| Crystal | Symmetry | Method | Remark | Formation energy [eV per atom] |
|---|---|---|---|---|
| CoLiCs2F6 | #164 | DFT-PBEsol | - | -2.47 |
| Si13C | #44 | DFT-r2SCAN | - | 0.09 |
| GaB5P6 | #156 | DFT-HSE06 | doubtful: it includes the strain energy of another functional's geometry | -0.32 |
| ZnHfF6 | P-31c | DFT-PBEsol | - | -3.25 |
| Sn2BiNi4Sb | #139 | r²SCAN+rVV10 | - | 0.15 |
| Mg5Pd4Pt | P4/mmm | TPSS | doubtful: it includes the strain energy of another functional's geometry | -0.71 |
| FeLaKCl6 | #149 | DFT-PBEsol | - | -1.72 |
| Cu5Cr | #8 | DFT-PBEsol | - | 0.15 |
| C10H7Sb3 | #2 | DFT (LDA) | doubtful: it includes the strain energy of another functional's geometry | 0.40 |
| ZrCa2O4 | #139 | DFT-r2SCAN | - | -3.37 |
| Cu8Ag | #148 | OFR2 | doubtful: it includes the strain energy of another functional's geometry | 0.05 |
| YRh4Si6 | I-42m | DFT-PBEsol | - | -0.76 |
| GaCaSbS | #160 | WC | doubtful: it includes the strain energy of another functional's geometry | -0.94 |
| Rh3PdCa2Ge2P2 | #5 | DFT-r2SCAN | - | -0.93 |
| Ag3Mn | #221 | revTPSS | not the ground state | 0.17 |
| NbNi2 | Fd-3m | DFT-PBEsol | - | -0.21 |